Computed values

Within DFT-LDA, orthorhombic PdRb$_{2}$ClF$_{2}$Br in Amm2 (remark: doubtful: it includes the strain energy of another functional's geometry) is found to have an energy of mixing from Rb2PdF3Br and Rb2PdCl3Br in the Amm2 structure of 10.02 meV/atom.